[DD-r²SCANH with spin-orbit coupling] orthorhombic RbLi2BO3 [Pnma, orthorhombic]: excess of the smallest direct bandgap over the fundamental bandgap at the DD-r2SCANH level = 0.00 eV
[DD-r²SCANH] hexagonal BN [P63/mmc, hexagonal]: excess of the smallest direct bandgap over the fundamental bandgap at the DD-r2SCANH level = 0.75 eV
[DD-r²SCANH with spin-orbit coupling] tetragonal RbCaSb [P4/nmm, tetragonal]: excess of the smallest direct bandgap over the fundamental bandgap at the DD-r2SCANH level = 0.05 eV
[DD-r²SCANH with spin-orbit coupling] rhombohedral Li2Ta4O11 [R-3c, rhombohedral]: excess of the smallest direct bandgap over the fundamental bandgap at the DD-r2SCANH level = 0.25 eV
[DD-r²SCANH with spin-orbit coupling] CaNb2O4 [Pbcm]: excess of the smallest direct bandgap over the fundamental bandgap at the DD-r2SCANH level = 0.27 eV
[DD-r²SCANH with spin-orbit coupling] monoclinic CaZrSi2O7 [C2, monoclinic]: excess of the smallest direct bandgap over the fundamental bandgap at the DD-r2SCANH level = 0.00 eV
[DD-r²SCANH with spin-orbit coupling] sulvanite-type Cu3NbS4: excess of the smallest direct bandgap over the fundamental bandgap at the DD-r2SCANH level = 0.50 eV
[DD-r²SCANH with spin-orbit coupling] cubic ordered Mg0.75Cd0.25Te [P-43m, cubic]: excess of the smallest direct bandgap over the fundamental bandgap at the DD-r2SCANH level = 0.00 eV
[DD-r²SCANH with spin-orbit coupling] orthorhombic LiRhGeO4 [Imma, orthorhombic]: excess of the smallest direct bandgap over the fundamental bandgap at the DD-r2SCANH level = 0.11 eV
[DD-r²SCANH with spin-orbit coupling] cubic K3AuO [Pm-3m, cubic]: excess of the smallest direct bandgap over the fundamental bandgap at the DD-r2SCANH level = 0.06 eV
[DD-r²SCANH with spin-orbit coupling] tetragonal ThNBr [P4/nmm, tetragonal]: excess of the smallest direct bandgap over the fundamental bandgap at the DD-r2SCANH level = 0.14 eV
[DD-r²SCANH with spin-orbit coupling] sulvanite-type Cu3TaS4 [P-43m, cubic]: excess of the smallest direct bandgap over the fundamental bandgap at the DD-r2SCANH level = 0.53 eV
[DD-r²SCANH with spin-orbit coupling] tetragonal CuBe2GaTe4 [I-42m, tetragonal]: excess of the smallest direct bandgap over the fundamental bandgap at the DD-r2SCANH level = 0.70 eV
[DD-r²SCANH] monoclinic Cs2NdP5O15 [Cc, monoclinic] (remark: 4f levels left out): excess of the smallest direct bandgap over the fundamental bandgap at the DD-r2SCANH level = 0.06 eV
[DD-r²SCANH with spin-orbit coupling] corundum-type Mg4Nb2O9: excess of the smallest direct bandgap over the fundamental bandgap at the DD-r2SCANH level = 0.00 eV
[DD-r²SCANH] rutile TiO2 [P42/mnm]: excess of the smallest direct bandgap over the fundamental bandgap at the DD-r2SCANH level = 0.00 eV